First-principles data

With r²SCAN+rVV10, we obtain for NbMoMn3P5 (#26) an atomic volume of 14.5 Å³ per atom.
Calculations on ScFe (Pmc21) with r²SCAN (remark: the magnetic order is undecided) yield a site magnetic moment (max.) of 2.49 μB, a μ0M of 0.55 T, an absolute DOS spin polarization at EF of 7 % and an energy change from FM to the most stable non-FM ordering of 3 meV per magnetic atom.